PBEsol run on LiLa3Se4 (Pm-3m, no. 221), wavelength: 633, thickness: 10 finished: least plasma energy over polarisations = 4.03 eV, ratio of the second-greatest to the greatest of the three principal plasma energies = 1, reflectance at 633 nm = 13 %, plasmonic quality −ε1/ε2 at 633 nm = 0.00, lightness L* = 49, redness a* = -3
PBEsol run on V10Ge3Si3 (Fmm2, no. 42), wavelength: 800, thickness: 10 finished: least plasma energy over polarisations = 1.84 eV, ratio of the second-greatest to the greatest of the three principal plasma energies = 0.87, reflectance at 800 nm = 59 %, plasmonic quality −ε1/ε2 at 800 nm = 0.00, lightness L* = 79, redness a* = 0.00